Within r2SCAN+D4, argyrodite Li$_6$PO$_5$Br (in the Li$_6$PO$_5$Cl lattice) is found to have a static k value of 8.8.

Within r2SCAN+D4, SiC$_2$N$_4$ (space group Pn-3m, No. 224) (pressure: 3 GPa) is found to have a static k value of 4.5.

Within DFT (PBEsol), boron selenide (space group Cmc2$_1$, No. 36) is found to have a static k value of 9.7.

potassium aurate (space group Cmcm, No. 63) (ε$_{biax}$ = +0.75% in the (001) plane) was studied in DFT (PBEsol), where its static k value equals 6.5.

Within DFT (PBEsol), CdAs2PbO6 (space group R3) is found to have a static k value of 9.6.

Within r2SCAN+D3(BJ), Sr$_3$Lu$_4$O$_9$ (space group R3, No. 146) is found to have a static k value of 15.7.

Bi$_2$In$_2$S$_3$O$_3$ (space group P1, No. 1) was studied in r2SCAN meta-GGA, where its static k value equals 23.0.

Mg2CdZnTe4 (space group Cm) (+1.5% uniaxial strain along [010], other dimensions held) was studied in r2SCAN meta-GGA, where its static k value equals 9.0.

Within r2SCAN meta-GGA, zircon-type LuVO4 (space group I41/amd) (+2.4% uniaxial strain along [001]) is found to have a static k value of 13.1.

Ga$_2$TaSbO$_8$ (space group Cmmm, No. 65) was studied in DFT (PBEsol), where its static k value equals 27.6.

AuAsO$_2$ (space group P2$_1$/m, No. 11) (ε$_{biax}$ = -0.8% in the (001) plane) was studied in r2SCAN meta-GGA (remark: doubtful: this method may have relaxed the cell to another structure than the given one), where its static k value equals 11.8.

Ga$_2$Al$_2$PAs$_3$ (space group Cm, No. 8) was studied in DFT (PBEsol) (remark: doubtful), where its static k value equals 12.8.

CsRbIn$_2$O$_4$ (space group I-4, No. 82) was studied in r2SCAN+D4, where its static k value equals 10.1.

Within r2SCAN meta-GGA, Mg5S3SeTe (space group Imm2) (+6.75% shear strain between [100] and [010]) is found to have a static k value of 6.8.

Within r2SCAN meta-GGA, Bi1 Br3 Cl3 Li2 Rb1 (space group P1) (+1% biaxial strain in (100), no Poisson relaxation) is found to have a static k value of 10.0.

BaCdOSe (space group P63mc) (+0.75% biaxial strain in the (0001) plane) was studied in r2SCAN+D4, where its static k value equals 11.1.